1. densified amorphous SiO2, one H2 molecule, at one cell's bottleneck, in a ring of 6 Si and 6 O atoms, centred 1.82 Å from the nearest atom of the undisturbed glass, closest contact H to O 2.25 Å: rev-vdW-DF2 on r2SCAN+rVV10 geometries (remark: not checked against measurements; the glass is a bond-switching model) E_a for permeation (highest transition state on the easiest route through the glass vs. the free gas) 0.70 eV, activation energy for diffusion, from the most stable site to the top of the easiest path through the glass 0.77 eV